Calculated properties

Mg4Ta6GeC8 (P2/m); DFT-r2SCAN; incompressibility: 155 GPa
Lu2MgPtO6 (P21/c); DFT-r2SCAN; incompressibility: 184 GPa
Y$_{4}$TaN$_{5}$ (I4, No. 79); DFT-r2SCAN; incompressibility: 167 GPa
Sr$_{4}$AgO$_{4}$(O$_{2}$) (C2/c, No. 15); DFT-r2SCAN; incompressibility: 80 GPa